Simulation summary

Crystal	Space group	System	Method	Remark	Result
Ni2Al3	P-3m1	Cu on Ni's site	r2SCAN + defect scattering theory	not checked against measurements	Δρ0,avg/c in the dilute limit 1.13 μΩ cm per at.%; specific residual resistivity along the a axis (dilute limit) 0.870 μΩ cm per at.%; Δρ0,c per at.% in the dilute limit 1.65 μΩ cm per at.%
GaF3 + SiH2Cl2 → GaClF2 + SiH2ClF (gas-phase ligand exchange)	-	-	r2SCAN-D4//ωB97X-D3(BJ)	not checked against measurements	enthalpy of reaction at 298 K -78.6 kJ mol⁻¹
BiReO4	Cmcm	r2SCAN structure, axes a < c < b	HSE06	-	⟨vF⟩ 7.93 ×10⁵ m/s
CH3C(O)CHC(CH2)O(ads) on Ru(10-15)	-	-	rev-vdW-DF2	-	sum of net atomic Bader charges over the adsorbate -0.92 e; work-function difference between the surface with and without the adsorbate, one adsorbate per 1.35 nm² -0.29 eV; top harmonic vibrational frequency of the adsorbed species 3079 cm^-1
amorphous HfO2 surface with an OH density of 6.7 nm⁻²	-	reaction O-H* + Hf(MeCp)2Me2 → O-Hf(MeCp)2Me* + CH4 (Hf(MeCp)2Me2 = dimethylbis(methylcyclopentadienyl)hafnium) at a full inhibitor layer of (dimethylamino)trimethylsilane (bound by SiMe3(NMe2) + H* → SiC3H9* + C2H7N; 2.5 per nm²), 1.19 nm² slab cell, gas phase at 10 Pa	transition-state theory on ωB97M-V//r2SCAN+rVV10	not checked against measurements; a surface atom is drawn up, over an unknown barrier; one patch of a glass that a learned potential made; with estimated vibrations	Ea,des of the gaseous product at 250 °C (Arrhenius) 0.15 eV; log10 of the desorption rate constant of the gaseous product in s⁻¹ at 250 °C 11.5
B-substituted wurtzite AlN (8.33% of all cation sites) with substitution limited to every second c-plane cation layer	-	σ = 0, Al44B4N48 supercell	PBEsol	the same calculation in r2SCAN+rVV10 missed its lab check	squared thickness-mode coupling factor k_t² 6.9 %
surface reaction CH2C_ads → CHC_ads + H_ads on NiAl(110), Al/Ni termination	-	-	harmonic transition-state theory on RPBE//rev-vdW-DF2	-	log10 k_fwd (s⁻¹) at 200 °C 2.3; log10 k_fwd (s⁻¹) at 300 °C 4.1; log10 k_fwd (s⁻¹) at 400 °C 5.4; log10 of the backward rate constant in site⁻¹ s⁻¹ at 300 °C and unit coverages 6.5
interstitial N2 molecule in 1:3:2 amorphous In-Ga-Zn oxide (ratio In:Ga:Zn)	-	Q = 0, molecular N2 configuration, N–metal coordination number 0 for both atoms	r2SCAN	a learned potential made the glass	r(N–N) 1.094 Å; highest local vibrational mode frequency of the defect (harmonic, frozen host) 2380 cm^-1; mean q_Bader of that N -0.06 e
pseudomorphic In0.5Al0.5As on In0.5Ga0.5As(001)	-	mean line of the regular As atoms inside the In0.5Al0.5As in a stack	r2SCAN ΔSCF on HSE06 geometries	one small model of the interface; the alloy is an ordered stand-in; includes this model's interface dipole	arsenic 3d binding energy minus its average over the interior of the In0.5Ga0.5As -0.04 eV
bare Cu(111)	-	reaction [C6H4N3]* + Ru(tmm)(CO)3 → [C6H4N3]Ru(tmm)(CO)2* + CO (Ru(tmm)(CO)3 = tricarbonyl(trimethylenemethane)ruthenium) at a full inhibitor layer of benzotriazole (bound by benzotriazole → C6H4N3* + ½ H2; 4.7 per nm²), less one molecule per cell,, 1.48 nm² cell, gas at 10 Pa	transition-state theory on r2SCAN+rVV10	not checked against measurements; with estimated vibrations	log10 of the desorption rate constant of the gaseous product in s⁻¹ at 250 °C 4.3; decadic logarithm of the reaction probability per incident molecule at 250 °C -18.3
adsorbed AlF3 on Al/Ir-terminated IrAl(110)	-	-	rev-vdW-DF2	this method missed its lab check	ΔE_ads (negative for stable adsorption) -2.20 eV; formation energy relative to Al(s), HF(g) and H2(g) -5.92 eV
gas-phase dissociation TiCl(OMe)2⁺ → Ti(OMe)2 + Cl⁺	-	-	ωB97M-V//ωB97X-D3(BJ)	not checked against measurements	dissociation energy at 0 K 10.36 eV
reaction GaOI(g) + e⁻ → GaI⁻(g) + O(g)	-	-	ωB97M-V//ωB97X-D3(BJ)	not checked against measurements	thermochemical threshold at 0 K 2.57 eV
c-silicon	-	Cr–B defect pair (Cr_i–B_Si), charge +1, spin 2, about Cs symmetry, nucleus: Cr with 1 B at 2.23 Å and 9 Si at 2.47 to 2.82 Å, part of the defect and with the most spin	HSE06	-	atomic spin population (Voronoi partitioning) 3.465 electrons; site-projected net spin of s character (PAW sphere) 0.031 electrons; p-projected spin magnetization within the atom's PAW sphere 0.038 electrons; d-orbital spin population in the atom's PAW sphere 3.269 electrons
the aqueous conversion of [Co(C2H3N4)(H2O)5]⁺ (octahedral, quartet, ligand bound by 1 ring N) to [Co(C2H4N4)(OH)(H2O)3]⁺ (square pyramidal, quartet, ligand bound by 1 ring N, protonated at ring N)	-	balanced by liquid water; ligand, in any protonation state: 3-amino-1,2,4-triazole	PBE0-D3(BJ)/SMD//B3LYP-D4 with no outer waters	not checked against measurements	change in standard Gibbs free energy at 25 °C 5.6 kJ mol⁻¹
amorphous In-Ga-Zn oxide (In:Ga:Zn = 2:1:1)	-	O vacancy (charge +1; the missing O was bonded to 1 In, 1 Ga and 1 Zn; nearest metals Ga at 1.8 Å, In at 2.3 Å, Zn at 2.6 Å, Ga at 3.4 Å and Zn at 3.5 Å)	r2SCAN	not checked against measurements; a learned potential made the glass; it may ionize in a larger cell; this form is never the stable one in HSE06	In, Ga and H hyperfine-induced ESR width (SD of the full spectrum about its centre) 89.4 mT; rms EPR linewidth ΔB_rms (whole pattern, In, Ga and H hyperfine structure, top-contributing nucleus left out) 53.0 mT; spin delocalization (participation ratio, fraction of the ~170-atom cell) 0.045
single gas-phase pair of neutral Ru and Lu atoms	-	lowest-energy spin-unrestricted solution found	scalar-relativistic r2SCAN	-	⟨S²⟩ value at R = 0.8 Å 0.76; ⟨S²⟩ value at R = 0.9 Å 0.75; ⟨S²⟩ value at R = 1 Å 0.75; ⟨S²⟩ value at R = 1.1 Å 0.76; ⟨S²⟩ value at R = 1.2 Å 0.76; ⟨S²⟩ value at R = 1.3 Å 0.76
alpha-quartz SiO2	P3221	C on O's site next to C on Si's site, charge 0	r2SCAN	-	q_Bader(O) for one atom 4.1 Å from the defect center -1.61 e; q_Bader(O) averaged over 2 atoms 4.2 Å from the defect center -1.61 e
gas-phase fragmentation of the MoH(CO)4⁻ anion to H⁻ and neutral Mo(CO)4	-	-	ωB97M-V//ωB97X-D3(BJ)	not checked against measurements	dissociation energy at 0 K 3.82 eV
amorphous In-Zn oxide (In:Zn = 1:3)	-	Zn atom (bonded to 4 O; 3.96 Å from the defect) at an O vacancy holding one H (charge +1; as H on metal; the missing O was bonded to 1 In and 3 Zn; nearest metals Zn at 2.0 Å, Zn at 2.0 Å, In at 2.4 Å, Zn at 2.4 Å and Zn at 3.2 Å)	r2SCAN	not checked against measurements; a learned potential made the glass; without the cell's charged background, about 0.2 eV higher per unit of positive charge; with the core hole its sign may differ	initial-state Zn 1s core-level binding energy shift relative to the Zn average in the defect-free film -0.06 eV; initial-state Zn 1s core-level binding energy shift relative to the same atom in the defect-free structure 0.11 eV
non-crystalline In–Ga–Zn oxide with [In]:[Ga]:[Zn] = 5:1:6	-	O atom (neighbours Ga at 1.87 Å (which has 4 O), Zn at 2.06 Å (4 O), In at 2.16 Å (6 O), In at 2.26 Å (5 O)), pristine, quenched model 2, 1 eV broadening, energies calibrated against the measured ZnO peak	LAK with a full core hole on r2SCAN geometries	not checked against measurements; a learned potential made the glass	oxygen K-edge photoabsorption cross section at peak 1 of 2 0.85 Mb; O K-edge absorption cross section at the 2nd of 2 peaks 0.88 Mb
corundum (aluminum oxide)	-	H–La defect pair (H_i–La_Al), charge +1, C1 symmetry, local vibrational mode: the 2nd highest of 2, a bend or wag of H across its bond to O	r2SCAN	-	harm. freq. 1216 cm^-1
a-InGaZnO4 (low density, 5.53 g/cc)	-	O atom (bonded to 1 Ga and 3 Zn; 3.64 Å from the defect) at an O vacancy holding two H (charge +2; as one H on metal and a hydroxyl; the missing O was bonded to 1 Ga and 2 Zn; nearest metals Ga at 2.1 Å, Zn at 2.2 Å, Zn at 2.5 Å, Zn at 3.3 Å and Ga at 3.9 Å)	HSE06 on r2SCAN geometries	such values missed their lab check; a learned potential made the glass	electric quadrupole coupling constant C_Q of the O-17 nucleus 2.09 MHz
tetragonal STO	No. 140	La-on-Sr substitution (La_Sr), defect charge of +1	r2SCAN	-	q_Bader(O) averaged over 3 atoms 2.6 Å from the defect center -1.31 e; q_Bader(O) averaged over 4 atoms 2.7 Å from the defect center -1.30 e; q_Bader(O) averaged over 3 atoms 2.8 Å from the defect center -1.30 e; q_Bader(O) averaged over 2 atoms 2.9 Å from the defect center -1.30 e; q_Bader(Ti) averaged over 3 atoms 3.4 Å from the defect center 2.29 e; q_Bader(Sr) averaged over 6 atoms 3.9 Å from the defect center 1.63 e
MoF6 on Mo(110) with 5.3 preadsorbed NH per nm²	-	surface cell area 1.12 nm²	rev-vdW-DF2	the layer rearranges into a higher form than its reference, and a lower one may exist	sum of net atomic Bader charges over the adsorbate -1.42 e; change in surface work function after adsorption 1.60 eV; top harmonic vibrational frequency of the adsorbed species 641 cm^-1
single gas-phase pair of neutral Ni and Pt atoms	-	lowest state found, impact parameter b = 0, vs. Ecm	scalar-relativistic Hartree-Fock	not checked against measurements	classical turning point at 300 eV 0.870 Å; classical turning point at 1000 eV 0.654 Å; classical turning point at 3000 eV 0.4802 Å
[Ti(C6H5O7)(OH)(H2O)2] species in an aqueous medium	-	distorted octahedral, singlet, ligand bound by 1 alcohol O and 2 carboxyl O, protonated at carboxyl O; ligand, in any protonation state: citrate	ωB97M-V/SMD//B3LYP-D4 with no outer waters	-	ε_HOMO -10.053 eV; E_LUMO (possibly a diffuse state) -0.116 eV; ΔG_solv (implicit solvent) -193.7 kJ mol⁻¹; molecular electric dipole moment 15.33 D
surface reaction SiF2I_ads → SiFI_ads + F_ads on CoSi(100), Co/Si termination	-	-	r2SCAN+rVV10//rev-vdW-DF2	the same calculation in rev-vdW-DF2 missed its lab check; no saddle was found on the path; the slab's lower magnetic state isn't used	activation energy along the proposed path, from the adsorbed reactant 0.61 eV
the gas-phase ion-pair formation e⁻ + SiH(NsBu2) → SiH⁻ + NsBu2⁺ (rearranged) + e⁻	-	-	r2SCAN-D4//ωB97X-D3(BJ)	not checked against measurements	thermochemical threshold at 0 K 6.92 eV
a 5-layer stack of MoS2 in AbA BcB CbC AcA CaC stacking	-	sites lettered from the bottom, anions in capitals	LDA	not checked against measurements	average electrostatic potential at the atoms of layer 2 relative to those of layer 1 (layers numbered from the bottom) -68.6 mV; average electrostatic potential at the atoms of layer 3 relative to those of layer 2 (layers numbered from the bottom) -0.2 mV; average electrostatic potential at the atoms of layer 4 relative to those of layer 3 (layers numbered from the bottom) 80.9 mV; average electrostatic potential at the atoms of layer 5 relative to those of layer 4 (layers numbered from the bottom) -13.5 mV
water-induced Si–Si backbond rupture in an aqueous medium at a Si(100) site modeled as SiHF-Si on an edge of a Si10 cage with H termination	-	microsolvated by 3 additional waters, in pure water, associative channel	ωB97M-V/C-PCM//B3LYP-D4	this method missed its lab check	free energy of the pre-reaction complex with respect to the isolated reactants at 25 °C 27.0 kJ mol⁻¹; Gibbs free energy of the first transition state (Si-O bond formation and 2 H transfers) relative to the separated reactants at 25 °C 76.8 kJ mol⁻¹; ΔG for forming the first intermediate, an adduct, from the separate reactants at 25 °C 70.4 kJ mol⁻¹; ΔG(TS2, Si–Si cleavage) vs. separated reactants at 25 °C 87.0 kJ mol⁻¹; ΔG of the second intermediate vs. separated reactants (bond broken, new group bound to the center, 25 °C) 78.3 kJ mol⁻¹; free energy at 25 °C of the third activated complex (2 hydrogen transfers) with the separated reactants taken as zero 83.8 kJ mol⁻¹
pristine bixbyite In2O3(111) surface	-	ligand transfer O* + BF3 → O-BF2* + F*, which hands F to a top In atom (originally bonded to 5 O), 1.78 nm² surface cell	ωB97M-V//r2SCAN+rVV10	not checked against measurements	initial-state adsorption energy E_ads (negative values indicate binding) -2.00 eV